| formula | space group | theory | per-axis rms displacement of Na atoms from equilibrium at 298 K [Å] | per-axis rms displacement of Tl atoms from equilibrium at 298 K [Å] | per-axis rms displacement of B atoms from equilibrium at 298 K [Å] | per-axis rms displacement of O atoms from equilibrium at 298 K [Å] |
|---|---|---|---|---|---|---|
| Na$_2$Tl$_2$B$_{10}$O$_{17}$ | C2/c | r2SCAN | 0.135 | 0.186 | 0.106 | 0.128 |